Computed values

Compound; Symmetry; Theory; Computed VBM–CBM gap [eV]
monoclinic Sr2GaSbP; No. 11; hybrid DFT (HSE06); 0.00
Ba2Pt6GaSi; R-3m; DFT (r2SCAN); 0.00
trigonal Hf3ZrC2Se2; No. 156; DFT (r2SCAN); 0.00
NiFeO3; R3; hybrid DFT (HSE06); 1.55